amorphous gallium zinc oxide with an atomic Ga:Zn ratio of 2:1, Ga atom (bonded to 4 O; 3.90 Å from the defect) at an O vacancy holding two H (charge +2; as one H on metal and a hydroxyl; the missing O was bonded to 2 Ga and 2 Zn; nearest metals Ga at 1.9 Å, Zn at 1.9 Å, Ga at 2.4 Å, Zn at 2.5 Å and Zn at 3.3 Å)
functional: HSE06 on r2SCAN geometries
remark: such values missed their lab check; a learned potential made the glass
C_Q(⁷¹Ga): 24.8 MHz

amorphous InGaZnO_x (In/Ga/Zn molar ratio 2/3/1), Ga atom (bonded to 5 O; 3.92 Å from the defect) at an O vacancy with one H 2.9 Å away (charge -1; as H on metal; the missing O was bonded to 2 In and 2 Ga; the metals nearest to the vacant site are Zn at 0.9 Å, In at 2.2 Å, In at 2.4 Å, Ga at 2.6 Å and Zn at 3.4 Å)
functional: HSE06 on r2SCAN geometries
remark: such values missed their lab check; a learned potential made the glass; metals trap two of the electrons, and in HSE06 such forms are almost never as stable as charge +1
C_Q(⁷¹Ga): 15.7 MHz

amorphous indium gallium oxide with an atomic In:Ga ratio of 1:5, Ga atom (neighbours O at 1.82, 1.84, 1.85 and 1.87 Å; nearest metal In at 3.11 Å; 2.11 Å from the defect) at an O vacancy (charge +2; the missing O was bonded to 4 Ga; nearest metals Ga at 2.1 Å, Ga at 2.3 Å, Ga at 2.4 Å, Ga at 2.7 Å and Ga at 3.1 Å)
functional: LAK on r2SCAN geometries
remark: such values missed their lab check; a learned potential made the glass; includes a lasting rearrangement of the glass
C_Q(⁷¹Ga): 21.3 MHz
quadrupolar asymmetry: 0.70

amorphous gallium zinc oxide with an atomic Ga:Zn ratio of 5:1, Ga atom (bonded to 4 O; to 5 O without the defect; 2.38 Å from the defect) at an O vacancy (charge +2; the missing O was bonded to 4 Ga; nearest metals Ga at 2.0 Å, Ga at 2.1 Å, Ga at 2.3 Å, Ga at 2.4 Å and Ga at 3.6 Å)
functional: HSE06 on r2SCAN geometries
remark: such values missed their lab check; a learned potential made the glass
C_Q(⁷¹Ga): 26.2 MHz